{"compound": "delta-Ni2Al3", "system": "DFT-r2SCAN optimised crystal structure", "method": "LAK + Boltzmann transport with a constant mean free path", "remark": "not checked against measurements", "orbital magnetoresistance with the field perpendicular to the current (three-axis average, field × mean free path = 100 T nm) [%]": 0.63, "orbital magnetoresistance with the field perpendicular to the current (three-axis average, field × mean free path = 1000 T nm) [%]": 17, "longitudinal orbital MR (three-axis average, field × mean free path = 100 T nm) [%]": 0.29, "longitudinal orbital MR (three-axis average, field × mean free path = 1000 T nm) [%]": 6.1}
{"compound": "SrNiIn4", "space_group": "Cmcm, orthorhombic", "system": "r²SCAN meta-GGA geometry, axes labelled b, c, a from longest to shortest", "method": "r2SCAN + Boltzmann transport with a constant mean free path", "remark": "not checked against measurements", "orbital magnetoresistance with the field perpendicular to the current (three-axis average, field × mean free path = 100 T nm) [%]": 3.8, "orbital magnetoresistance with the field perpendicular to the current (three-axis average, field × mean free path = 1000 T nm) [%]": 71, "longitudinal orbital MR (three-axis average, field × mean free path = 100 T nm) [%]": 1.6, "longitudinal orbital MR (three-axis average, field × mean free path = 1000 T nm) [%]": 22}
{"compound": "L12 TiPt3", "space_group": "Pm-3m", "system": "r2SCAN structure", "method": "r2SCAN+SOC + Boltzmann transport with a constant mean free path", "remark": "not checked against measurements", "orbital magnetoresistance with the field perpendicular to the current (three-axis average, field × mean free path = 100 T nm) [%]": 1.8, "orbital magnetoresistance with the field perpendicular to the current (three-axis average, field × mean free path = 1000 T nm) [%]": 66, "longitudinal orbital MR (three-axis average, field × mean free path = 100 T nm) [%]": 0.24, "longitudinal orbital MR (three-axis average, field × mean free path = 1000 T nm) [%]": 6.7}
{"compound": "Ca5Pd6Ge6", "space_group": "Im-3m, cubic", "system": "DFT-r2SCAN optimised crystal structure", "method": "LAK + Boltzmann transport with a constant mean free path", "remark": "not checked against measurements", "orbital magnetoresistance with the field perpendicular to the current (three-axis average, field × mean free path = 100 T nm) [%]": 2.6, "orbital magnetoresistance with the field perpendicular to the current (three-axis average, field × mean free path = 1000 T nm) [%]": 59, "longitudinal orbital MR (three-axis average, field × mean free path = 100 T nm) [%]": 1.3, "longitudinal orbital MR (three-axis average, field × mean free path = 1000 T nm) [%]": 14}
{"compound": "PdAl2", "space_group": "Fm-3m, cubic", "system": "DFT-r2SCAN optimised crystal structure", "method": "r2SCAN+SOC + Boltzmann transport with a constant mean free path", "remark": "not checked against measurements", "orbital magnetoresistance with the field perpendicular to the current (three-axis average, field × mean free path = 100 T nm) [%]": 0.36, "orbital magnetoresistance with the field perpendicular to the current (three-axis average, field × mean free path = 1000 T nm) [%]": 15, "longitudinal orbital MR (three-axis average, field × mean free path = 100 T nm) [%]": 0.20, "longitudinal orbital MR (three-axis average, field × mean free path = 1000 T nm) [%]": 8.5}
{"compound": "niobium(II) oxide", "space_group": "Pm-3m, cubic", "system": "DFT-r2SCAN optimised crystal structure", "method": "r2SCAN + Boltzmann transport with a constant mean free path", "remark": "not checked against measurements", "orbital magnetoresistance with the field perpendicular to the current (three-axis average, field × mean free path = 100 T nm) [%]": 1.2, "orbital magnetoresistance with the field perpendicular to the current (three-axis average, field × mean free path = 1000 T nm) [%]": 32, "longitudinal orbital MR (three-axis average, field × mean free path = 100 T nm) [%]": 0.70, "longitudinal orbital MR (three-axis average, field × mean free path = 1000 T nm) [%]": 19}
{"compound": "B1 lanthanum monotelluride", "system": "DFT-r2SCAN optimised crystal structure", "method": "LAK + Boltzmann transport with a constant mean free path", "remark": "not checked against measurements; without dispersion, so weakly bound layers or chains may lie too far apart", "orbital magnetoresistance with the field perpendicular to the current (three-axis average, field × mean free path = 100 T nm) [%]": 0.64, "orbital magnetoresistance with the field perpendicular to the current (three-axis average, field × mean free path = 1000 T nm) [%]": 11, "longitudinal orbital MR (three-axis average, field × mean free path = 100 T nm) [%]": 0.42, "longitudinal orbital MR (three-axis average, field × mean free path = 1000 T nm) [%]": 2.9}
{"compound": "ScNiB4", "space_group": "Pbam", "system": "r2SCAN structure, axes c < a < b", "method": "LAK + Boltzmann transport with a constant mean free path", "remark": "not checked against measurements", "orbital magnetoresistance with the field perpendicular to the current (three-axis average, field × mean free path = 100 T nm) [%]": 2.6, "orbital magnetoresistance with the field perpendicular to the current (three-axis average, field × mean free path = 1000 T nm) [%]": 61, "longitudinal orbital MR (three-axis average, field × mean free path = 100 T nm) [%]": 1.4, "longitudinal orbital MR (three-axis average, field × mean free path = 1000 T nm) [%]": 24}
{"compound": "LuCuSn", "space_group": "P63mc, hexagonal", "system": "DFT-r2SCAN optimised crystal structure", "method": "PBEsol + Boltzmann transport with a constant mean free path", "remark": "not checked against measurements", "orbital magnetoresistance with the field perpendicular to the current (three-axis average, field × mean free path = 100 T nm) [%]": 0.83, "orbital magnetoresistance with the field perpendicular to the current (three-axis average, field × mean free path = 1000 T nm) [%]": 56, "longitudinal orbital MR (three-axis average, field × mean free path = 100 T nm) [%]": 0.13, "longitudinal orbital MR (three-axis average, field × mean free path = 1000 T nm) [%]": 4.7}
{"compound": "Sr2Cu6P5", "space_group": "I4/mmm", "system": "r2SCAN structure", "method": "HSE06 + Boltzmann transport with a constant mean free path", "remark": "not checked against measurements", "orbital magnetoresistance with the field perpendicular to the current (three-axis average, field × mean free path = 100 T nm) [%]": 2.9, "orbital magnetoresistance with the field perpendicular to the current (three-axis average, field × mean free path = 1000 T nm) [%]": 73, "longitudinal orbital MR (three-axis average, field × mean free path = 100 T nm) [%]": 0.67, "longitudinal orbital MR (three-axis average, field × mean free path = 1000 T nm) [%]": 13}
{"compound": "Nb5Ge3B", "space_group": "P63/mcm, hexagonal", "system": "DFT-r2SCAN optimised crystal structure", "method": "r2SCAN + Boltzmann transport with a constant mean free path", "remark": "not checked against measurements", "orbital magnetoresistance with the field perpendicular to the current (three-axis average, field × mean free path = 100 T nm) [%]": 4.5, "orbital magnetoresistance with the field perpendicular to the current (three-axis average, field × mean free path = 1000 T nm) [%]": 87, "longitudinal orbital MR (three-axis average, field × mean free path = 100 T nm) [%]": 2.2, "longitudinal orbital MR (three-axis average, field × mean free path = 1000 T nm) [%]": 29}
{"compound": "lutetium nickel borocarbide", "space_group": "I4/mmm, tetragonal", "system": "DFT-r2SCAN optimised crystal structure", "method": "PBEsol + Boltzmann transport with a constant mean free path", "remark": "not checked against measurements", "orbital magnetoresistance with the field perpendicular to the current (three-axis average, field × mean free path = 100 T nm) [%]": 1.2, "orbital magnetoresistance with the field perpendicular to the current (three-axis average, field × mean free path = 1000 T nm) [%]": 28, "longitudinal orbital MR (three-axis average, field × mean free path = 100 T nm) [%]": 0.51, "longitudinal orbital MR (three-axis average, field × mean free path = 1000 T nm) [%]": 14}